DFT-r2SCAN run on H at an O vacancy site in amorphous In Sc oxide with In and Sc in the atomic ratio 5:1, average over sites (remark: a learned potential made the glass; not checked against measurements; in r2SCAN it would probably ionise first at some sites) finished: E_a,min of the single hop from H on metal to hydroxyl, q = +1 = 1.47 eV
HSE06 (relaxed in HSE06) run on interstitial fluorine in amorphous indium gallium zinc oxide (In:Ga:Zn = 5:1:6), average over sites (remark: a learned potential made the glass; not checked against measurements; a lower hop is often missed; one hop doesn't show how mobile it is) finished: lowest barrier to a single site-to-site hop of F, q = -1 = 0.92 eV
DFT-HSE06 run on interstitial hydrogen in amorphous indium aluminum zinc oxide (In:Al:Zn = 3:1:2), average over sites (remark: a learned potential made the glass; not checked against measurements; in r2SCAN it would probably ionise first at some sites; a larger cell would probably lower r2SCAN's barrier at most sites) finished: E_a,min of the single hop from H on metal to hydroxyl, q = -1 = 1.15 eV
DFT-r2SCAN run on interstitial chlorine in amorphous gallium zinc oxide (Ga:Zn = 5:1), average over sites (remark: a learned potential made the glass; not checked against measurements; a lower hop is often missed; one hop doesn't show how mobile it is) finished: lowest barrier to a single site-to-site hop of Cl, q = -1 = 1.21 eV
DD-PBE0 run on an interstitial H2 molecule in amorphous In-Ga oxide (In:Ga = 1:2), mean over sites beside voids (remark: a learned potential made the glass; not checked against measurements) finished: minimum activation energy for a single H₂ diffusion jump in the 0 charge state = 0.91 eV
HISS run on interstitial O₂ in amorphous In-Ga-O (In:Ga = 1:5), averaged over sites lining the voids (remark: a learned potential made the glass; not checked against measurements; only 4 of 8 sites gave a value; it may sooner change its charge at most sites; a lower hop is often missed; one hop doesn't show how mobile it is; the sites that gave a value needn't be typical) finished: minimum activation energy for a single O₂ diffusion jump in the 0 charge state = 2.13 eV
DFT-r2SCAN run on interstitial O₂ in amorphous In-Ga-O (In:Ga = 1:1), averaged over sites lining the voids (remark: a learned potential made the glass; not checked against measurements; only 4 of 8 sites gave a value; it may sooner change its charge at most sites; a lower hop is often missed; one hop doesn't show how mobile it is; the sites that gave a value needn't be typical) finished: minimum activation energy for a single O₂ diffusion jump in the 0 charge state = 2.42 eV
DFT-HSE06 run on interstitial hydrogen in amorphous indium tungsten zinc oxide (In:W:Zn = 3:1:2), mean over 3 sites with 3 In around the hydroxyl's O (remark: a learned potential made the glass; not checked against measurements) finished: lowest single-hop barrier for proton transfer to another O, charge +1 = 0.82 eV